* low-cristobalite SiO2(101) (single-silanol coverage: 4.9 nm⁻²), band of the Si-O stretch of OH bonded to Si (mixed with the motion of the slab's own bonds; one mode per cell) at the reacting site after the step O-H* + SiMe3Cl → O-SiMe2Cl* + CH4, slab model with a cell area of 1.6 nm²: r2SCAN+rVV10 (remark: the product may have lower forms) mean length of the bonds involved in the stretch 1.619 angstrom, bond-parallel Cartesian force constant k∥ between the two bonded atoms 28.4 eV/Å², portion of the band attributable to the stated motion 58 %
* otherwise H-passivated (110) surface of Si, band of the symmetric N-H stretch of NH2 bonded to Si (one mode per cell) at the reacting site after the step NH3(g) → NH2* + H* (at two bonded surface atoms (bare Si and bare Si)), slab model with a cell area of 1.3 nm²: rev-vdW-DF2 (remark: the product may have lower forms) mean length of the bonds involved in the stretch 1.021 angstrom